Calculated properties

Compound; Symmetry; Functional; Result
Ca2CoAgN; No. 123; r²SCAN; "interband contribution to ε2 at 0.5 eV 35; interband contribution to ε2 at 0.75 eV 16; interband contribution to ε2 at 1 eV 13; interband contribution to ε2 at 1.25 eV 16; interband contribution to ε2 at 1.5 eV 13; interband contribution to ε2 at 2 eV 12"
Sc4CTe2Se; P2/m; r²SCAN; "interband contribution to ε2 at 0.5 eV 22; interband contribution to ε2 at 0.75 eV 12; interband contribution to ε2 at 1 eV 12; interband contribution to ε2 at 1.25 eV 10; interband contribution to ε2 at 1.5 eV 9.2; interband contribution to ε2 at 2 eV 6.5"
Ru2GaGe; No. 123; r²SCAN; "interband contribution to ε2 at 0.5 eV 25; interband contribution to ε2 at 0.75 eV 7.0; interband contribution to ε2 at 1 eV 3.6; interband contribution to ε2 at 1.25 eV 2.6; interband contribution to ε2 at 1.5 eV 3.2; interband contribution to ε2 at 2 eV 10"
YPtAu; No. 63; r²SCAN; "interband contribution to ε2 at 3 eV 15; interband contribution to ε2 at 5 eV 8.0"
Sc2HfInC; No. 123; r²SCAN; "interband contribution to ε2 at 0.5 eV 0.40; interband contribution to ε2 at 0.75 eV 0.04; interband contribution to ε2 at 1 eV 0.62; interband contribution to ε2 at 1.25 eV 5.8; interband contribution to ε2 at 1.5 eV 14; interband contribution to ε2 at 2 eV 17"
Sc4Mg5Pd2; No. 10; r²SCAN; "interband contribution to ε2 at 0.5 eV 109; interband contribution to ε2 at 0.75 eV 59; interband contribution to ε2 at 1 eV 35; interband contribution to ε2 at 1.25 eV 22; interband contribution to ε2 at 1.5 eV 16; interband contribution to ε2 at 2 eV 12"
NdNi2Sb2; No. 129; r²SCAN; "interband contribution to ε2 at 0.5 eV 50; interband contribution to ε2 at 0.75 eV 47; interband contribution to ε2 at 1 eV 26; interband contribution to ε2 at 1.25 eV 20; interband contribution to ε2 at 1.5 eV 20; interband contribution to ε2 at 2 eV 18"
Ta2FeCo3; No. 166; r²SCAN; "interband contribution to ε2 at 3 eV 18; interband contribution to ε2 at 5 eV 9.5"
La4Mg3Sn; R-3m; r²SCAN; "interband contribution to ε2 at 0.5 eV 37; interband contribution to ε2 at 0.75 eV 32; interband contribution to ε2 at 1 eV 39; interband contribution to ε2 at 1.25 eV 32; interband contribution to ε2 at 1.5 eV 26; interband contribution to ε2 at 2 eV 18"
CaAgSi2; Cmcm; r²SCAN; "interband contribution to ε2 at 3 eV 13; interband contribution to ε2 at 5 eV 7.7"
TaNb2B6; No. 191; r²SCAN; "interband contribution to ε2 at 3 eV 6.8; interband contribution to ε2 at 5 eV 10"
Sc5O5N; No. 12; r²SCAN; "interband contribution to ε2 at 3 eV 0.54; interband contribution to ε2 at 5 eV 1.4"